added hydrogen atom in amorphous Ni50Zr50, in one cell, at the highest saddle of the easiest endless path, with nearby atoms Ni 1.57, Zr 2.03, Zr 2.10 Å away, without zero-point energy
functional: RPBE on rescaled r²SCAN geometries
remark: the same calculation in r2SCAN missed its lab check on diffusion barriers; for H in metallic glasses such barriers are mostly above the measured ones; a learned potential made the glass
activation energy for permeation per atom relative to H2 gas: 0.06 eV
activation energy of the diffusion coefficient: 0.68 eV

an extra H atom in amorphous Ir45Ta55, mean over cells, without zero-point energy
functional: PBEsol on rescaled r²SCAN geometries
remark: the same calculation in r2SCAN missed its lab check on diffusion barriers; for H in metallic glasses such barriers are mostly above the measured ones; a learned potential made the glass
activation energy for permeation per atom relative to H2 gas: 0.38 eV
activation energy of the diffusion coefficient: 0.94 eV